Calculated properties

formula & symmetry & theory & result \\
\hline
YW2Si2C & P4/mmm & r²SCAN & average QTAIM atomic volume of Y 14.9 Å3; average QTAIM atomic volume of W 15.8 Å3; average QTAIM atomic volume of Si 17.9 Å3; average QTAIM atomic volume of C 11.1 Å3 \\
monoclinic TiRh$_{2}$P$_{12}$ (titanium rhodium phosphide) & No. 15 & r²SCAN & average QTAIM atomic volume of Ti 10.3 Å3; average QTAIM atomic volume of Rh 15.1 Å3; average QTAIM atomic volume of P 16.4 Å3 \\